We ran PBEsol at r²SCAN's lattice on the Nb-C pair (NbHf–CO) in m-hafnia (C1-symmetric defect at the 3-fold O site, q = +2) and found that its length of the defect's C-O bond is 1.400 Å.
When Al on Si's site next to C on O's site in α-quartz SiO2 (space group P3221) (charge +1, C1 symmetry) is calculated with HSE06 at r²SCAN's lattice, the length of the defect's C-O bond is 1.277 Å.
When a C atom (in C3NiO3; bonded to O and Ni, and to Ni of the surface; one of 2 alike) of reacted Ni(CO)4 (split into C3NiO3 (on Al and Ni) and CO (on Ni)) on NiAl(110) (clean surface) (at a coverage of 1.08/nm²) is calculated with r²SCAN+rVV10 (remark: other products may be lower), the C-O bond distance is 1.17 Å, the C-Ni bond distance is 1.93 Å, the length of the C-Ni bond to the substrate is 1.84 Å and the height h above the top non-H atom of the adsorbate-free slab is 1.9 Å.
We ran r²SCAN+rVV10 on a C atom (bonded to O and 2 C) of intact adsorbed acetone on (2×2)-O/Ru(0001) (0.25 ML, hcp hollow) (at a coverage of 0.99/nm²) and found that its C-O bond distance is 1.23 Å, its bond distance R(C–C) is 1.49 Å and its height h above the top non-H atom of the adsorbate-free slab is 2.0 Å.